Calculated properties

* NaAuIn3Pb [Cmcm]: revTPSS magnetic moment 0.00 μB per atom
* NaSc2HfTaN5 [Cm]: r2SCAN magnetic moment 0.00 μB per atom
* (NH4)8(SeO3I)(IO4)7 [P1]: HSE06+D3 magnetic moment 0.00 μB per atom
* BiGaO4 [P2/c]: r2SCAN magnetic moment 0.00 μB per atom
* ZnReSiO2N2 [P-4m2]: r2SCAN magnetic moment 0.00 μB per atom
* BaCu4Se2S [Cmcm]: r2SCAN magnetic moment 0.00 μB per atom
* Ca6Zr7Ti(BO3)14 [R-3]: r2SCAN (remark: the magnetic order is undecided) magnetic moment 0.03 μB per atom
* YbNiInGa [Pnma]: r2SCAN magnetic moment 0.00 μB per atom
* Mn2TiO5 [P-1]: HSE06 magnetic moment 0.00 μB per atom
* SrLa3Sc2Mg2Ge4H3 [P4/nmm]: r2SCAN magnetic moment 0.00 μB per atom
* Cd9Zn2InPTe11 [P3m1]: HSEsol magnetic moment 0.00 μB per atom
* Zn3Ga6AlGe3N13 [P63]: r2SCAN magnetic moment 0.00 μB per atom